Within hybrid DFT (HSE06), the (001) surface of FeCo₄Ni₇ [P1̄, no. 2] (slab thickness = 12.0 Å) is found to have a computed bandgap energy of 0.00 eV.

Within hybrid DFT (HSE06), the (100) surface of Fr₄TlBr₅ [I4, no. 79] (slab thickness = 11.3 Å) is found to have a computed bandgap energy of 4.74 eV.

Within HISS, the (101̄0) surface of Sc₂Co₃Si [P6₃/mmc, no. 194] (slab thickness = 4.3 Å) is found to have a computed bandgap energy of 0.00 eV.

Within hybrid DFT (HSE06), a (001) surface slab of Mn₄Al₃ (t_film ≈ 10 Å, surface ∥ parent {100}_cubic) is found to have a computed bandgap energy of 0.00 eV.

Within hybrid DFT (HSE06), the (010) surface of Ga₂AlP₃ [Cc, no. 9] (slab thickness = 17.3 Å) is found to have a computed bandgap energy of 1.80 eV.

The (100) surface of Nb₂Au [P4/nmm, no. 129] (slab thickness = 10.1 Å) was studied in HISS+SOC, where its computed bandgap energy equals 0.00 eV.

Within SG4, the (11-20) surface of Sr2CuO2Br [R-3m] (6.0 Å film) is found to have a computed bandgap energy of 1.34 eV.

Within hybrid DFT (HSE06), a (100) surface slab of RhPt₂Zn (approximately 8 Å in thickness, {110}-oriented in the parent tetragonal frame, iridium in place of the outermost platinum) is found to have a computed bandgap energy of 0.00 eV.

Within MS-B86bl, TaMoWReSe8 [Pmm2] is found to have a computed bandgap energy of 0.00 eV.

The (101) surface of Hf₄NbZn₅ [P4/mmm, no. 123] (slab thickness = 6.5 Å) was studied in hybrid DFT (HSE06), where its computed bandgap energy equals 0.00 eV.

Within hybrid DFT (HSE06), the (100) surface of BaPt2Ga2 [P4/nmm] (8.9 Å film) is found to have a computed bandgap energy of 0.00 eV.

A two-dimensional (2D) nanosheet of TlGeF₂Br [P2₁/m, no. 11] (2-layer) was studied in hybrid DFT (HSE06) (remark: doubtful: the cell may not be fully relaxed), where its computed bandgap energy equals 3.33 eV.